{"compound": "monoclinic Zn2V2O7(110) covered by hexagonal C(0001)", "method": "r2SCAN+rVV10", "remark": "this method failed a lab check: work of separation", "work per unit area to separate the interface into two free surfaces [J m⁻²]": 0.295}
{"compound": "Ta(110) coating on TaN-ended ε-Fe2N-type Ta2N(10−11)", "method": "r2SCAN+rVV10", "reversible work per unit area to separate the interface into two free surfaces [J m⁻²]": 3.71, "adhesion work (no more than twice the surface energy of the metal) [J m⁻²]": 3.71, "Young's contact angle [°]": 72.7, "separation between the metal and substrate slabs [Å]": 1.75}
{"compound": "La3ThAs4", "space_group": "Cmmm", "method": "r²SCAN", "ΔEf [eV/atom]": -1.80}
{"compound": "orthorhombic DyCl3(001) on an orthorhombic MgTi2O5(001) substrate, lattice match 2", "method": "r2SCAN+rVV10 with HSE06 band edges", "remark": "4f levels left out", "valence band lineup (film measured from the substrate) [eV]": -2.38, "conduction band lineup (film measured from the substrate) [eV]": -2.05}
{"compound": "tetragonal CuAlS2(101) covered by orthorhombic AgCu2PS4(010), lattice match 2", "method": "r2SCAN+rVV10", "work per unit area to separate the interface into two free surfaces [J m⁻²]": 0.311, "minimum interfacial distance [Å]": 2.22, "interface dipole Δ [eV]": -0.317}
{"compound": "orthorhombic Sc2S3(001) on a cubic Mg2Ge(110) substrate", "method": "r2SCAN+rVV10 with HSE06 band edges", "valence band lineup (film measured from the substrate) [eV]": -1.58, "conduction band lineup (film measured from the substrate) [eV]": -0.0722}
{"compound": "Fm-3m Ag(111) on I4/mmm Ba2HfS4(001)", "method": "r2SCAN+rVV10", "minimum interfacial distance [Å]": 2.73, "interface dipole Δ [eV]": 1.46}
{"compound": "cubic Mo3Si(110) covered by tetragonal CoSn2(101)", "method": "r2SCAN+rVV10", "work per unit area to separate the interface into two free surfaces [J m⁻²]": 3.58, "minimum interfacial distance [Å]": 2.42, "CPD [eV]": 0.506}